DFT results

At the HSE06 (partly with r2SCAN force constants) + T-matrix and Boltzmann transport level, Be at the C position (Be(C)) in β-silicon carbide (neutral charge state, spin moment 2 μB, defect density 1×10²⁰ cm⁻³) (remark: the same calculation in r2SCAN missed its lab check; leaves out scattering by the defect's spin or reorientation; may not be converged in the phonon mesh; from a small supercell, whose images affect the defect strongly) shows a lattice contribution to thermal conductivity at room temperature including boundary scattering with Lb = 20 nm of 27.1 W/m·K, a lattice contribution to thermal conductivity at room temperature including boundary scattering with Lb = 100 nm of 52.7 W/m·K and a lattice contribution to thermal conductivity at room temperature including boundary scattering with Lb = 1000 nm of 80.2 W/m·K.